crystal; space group; functional; result
ZnZr4N3; P63/mmc; r²SCAN; "Zn 3d orbital occupancy per atom 9.9; zinc 3d band centre (filled states only, Fermi level at zero) -6.75 eV; Zr 4d orbital occupancy per atom 2.7; zirconium 4d band centre (filled states only, Fermi level at zero) -3.21 eV; N 2p orbital occupancy per atom 4.1; nitrogen 2p band centre (filled states only, Fermi level at zero) -5.22 eV"
LaZrTe3; C2/m; r2SCAN+rVV10; "Bader volume averaged over La sites 23.1 Å³; Bader volume averaged over Zr sites 16.2 Å³; Bader volume averaged over Te sites 38.8 Å³"